DFT results

Calculations on 2H-WTe2 (space group P63/mmc) (-3% biaxial strain in the (0001) plane) with vdW-DF2 yield an average volume per atom of 29 Å³/atom.
With PBEsol, we obtain for In3Ga2Sb5 (space group R3m) an average volume per atom of 32 Å³/atom.